[HSE06] Ir1 O4 Ta1 in Pmn21: calculated bandgap = 0.6 eV
[r2SCAN+rVV10] Ge2 La3 Pd2 in Immm: calculated bandgap = 0.0 eV
[HSE06] Pd5 Zn3 in Cmmm: calculated bandgap = 0.0 eV
[B3LYP] Ag1 Ba1 O4 P1 in I-4: calculated bandgap = 4.5 eV
[HSE06] As2 K1 Mg4 P1 in P4/mmm, at 3 GPa: calculated bandgap = 1.6 eV
[SCAN] Ag2 Ge1 O4 Pb1 in I222, at 4 GPa: calculated bandgap = 0.9 eV
[HSE06] As1 Bi1 Hf2 in R-3m: calculated bandgap = 0.0 eV
[HSE06] ordered In0.6Al0.4P0.2Sb0.8 in Cm, +3% shear strain between [010] and [001]: calculated bandgap = 0.8 eV
[HSE06] Cl4 Cs1 In2 Tl1 in P2/m: calculated bandgap = 2.9 eV
[GW (G₀W₀@PBEsol)] silver thioarsenate (Ag3AsS4) in I-42m: calculated bandgap = 1.2 eV
[PBEsol+D3(BJ)] ordered Mg0.5Cd0.5Sn2O3 in Pm, +2% biaxial strain in the (001) plane, other dimensions held: calculated bandgap = 0.4 eV
[HSE06] Cd1 La1 P1 S1 in R-3m, +3.6% shear strain between [0001] and [1-100]: calculated bandgap = 1.2 eV
[HSE06] Sc2Cu2Al2InSn in Cmmm, +1.5% biaxial strain in the (100) plane: calculated bandgap = 0.0 eV
[HSE06] Ru1 Ta1 W6 in P4/mmm: calculated bandgap = 0.0 eV
[r2SCAN] Ni4 S4 Zr1 in I-42m: calculated bandgap = 0.0 eV
[GW (G₀W₀@r2SCAN)] rock-salt yttrium mononitride in Fm-3m, -1.5% biaxial strain in the (111) plane: calculated bandgap = 0.7 eV; vs experiment: unstrained YN (Fm-3m): band gap 1.5 eV
[HSE06] InGa5B2P8 in R3m, +1.6% uniaxial strain along [0001], other dimensions held: calculated bandgap = 0.8 eV
[DD-RSH-CAM] β-lead monoxide, at 4 GPa: calculated bandgap = 2.9 eV; vs experiment: PbO (massicot, Pbcm) at ambient pressure: band gap 2.8 eV
[HSE06] BaCuSi2 in Cmcm: calculated bandgap = 0.0 eV
[HSE06] AmOCl, sheet (remark: doubtful): calculated bandgap = 2.3 eV
[HSE06] NbCo2 in P63/mmc, -1% uniaxial strain along [0001]: calculated bandgap = 0.0 eV; vs experiment: unstrained NbCo2 (MgCu2 type, Fd-3m): band gap 0 eV (a metal, no gap)
[evGW0@r2SCAN] CsSr2BiO5 in Immm, on the lattice of RbSr2BiO5: calculated bandgap = 3.5 eV
[HSE06] Ba4 Bi2 Mg1 N2 Sr1 in Cmmm: calculated bandgap = 0.2 eV
[HISS] Al1 Ga2 Ni4 Y1 in R-3m: calculated bandgap = 0.0 eV
[r2SCAN] Ag1 Co2 Cu2 In1 in P-6m2: calculated bandgap = 0.0 eV
[PBEsol] As1 Ga3 Te3 in R3m, at 1.5 GPa: calculated bandgap = 0.0 eV
[PBEsol+SOC] Cd1 Co1 in P6/mmm, spins parallel: calculated bandgap = 0.0 eV
[HSE06] PrScOS2 in P4/nmm: calculated bandgap = 0.0 eV
[HSEsol] carbon diselenide (CSe2) in P42/mnm: calculated bandgap = 2.9 eV
[PBEsol] Co1 Pt2 W1 in I4/mmm, spins alternating (001) planes: calculated bandgap = 0.0 eV
[r2SCAN] Ag4CuAl5 in P4/mmm: calculated bandgap = 0.0 eV
[PBE0-1/3] Lu6 O12 W1 in R-3: calculated bandgap = 5.8 eV